DFT results

formula & symmetry & system & method & remark & result \\
\hline
ordered Sr$_{0.5}$Ca$_{0.5}$O & I4$_{1}$/amd, No. 141 & - & r2SCAN & without LO-TO splitting & ω$_{max}$(Γ) 359 cm⁻¹ \\
RaAlInBr$_{6}$ & R3, No. 146 & - & SOGGA & - & mean clamped-ion dielectric constant 3.260; long-wavelength index of refraction (isotropic average) 1.805; optical anisotropy Δn (n$_{e}$ − n$_{o}$) 0.003 \\
ZnMg3S3Se & R3m & - & PET-OMat-S (machine-learned potential) & - & volume 23 A^3/atom \\
Ruddlesden-Popper Sr$_{3}$Fe$_{2}$O$_{6}$ & - & [001]–[110] shear strain: +4.5% & rigid-ion Morse (force field) & not the ground state & strain energy 3.780 meV per atom; stress in shear 1.939 GPa \\